Formula, Space group, System, Theory, Remark, Result
L10 PdZn, P4/mmm, -, GGA-PBEsol, -, density of electronic states g(E) within roughly 0.4 eV on either side of the Fermi level 0.322 states/eV per atom; free-carrier plasma energy averaged over all directions 7.276 eV; ab-plane unscreened plasma frequency 7.788 eV; Drude plasma frequency for light polarized along c 6.126 eV; ⟨ρλ⟩ (orientational average) 9.270 10⁻¹⁶ Ω m²; resistivity–mean free path product in the basal plane 7.877 10⁻¹⁶ Ω m²
Ta3VCr8, P-4m2, -, GGA-PBEsol, -, density of electronic states g(E) within roughly 0.4 eV on either side of the Fermi level 1.110 states/eV per atom; isotropic shear modulus μ (Hill approximation) 80.69 GPa; VRH-averaged elastic modulus E 219.1 GPa; C11 370.8 GPa; C12 189.8 GPa; C13 209.7 GPa
CdPbGeO4, Pmc21, -0.8% biaxial strain in the (100) plane, LAK, -, density of electronic states g(E) within roughly 0.4 eV on either side of the Fermi level 0.100 states/eV per atom
Ga5AlN4Sb2, P3m1, -, HSE, doubtful, density of electronic states g(E) within roughly 0.4 eV on either side of the Fermi level 0.166 states/eV per atom
NiSn2, I4/mcm, -, r2SCAN+rVV10, -, density of electronic states g(E) within roughly 0.4 eV on either side of the Fermi level 0.423 states/eV per atom
niobium diselenide, P63/mmc, -, r2SCAN+rVV10, -, density of electronic states g(E) within roughly 0.4 eV on either side of the Fermi level 0.606 states/eV per atom
Ca3GaO, Pm-3m, -, AM05, -, density of electronic states g(E) within roughly 0.4 eV on either side of the Fermi level 0.564 states/eV per atom
Co2HfGa, P4/mmm, -, vdW-DF3-opt2, -, density of electronic states g(E) within roughly 0.4 eV on either side of the Fermi level 0.751 states/eV per atom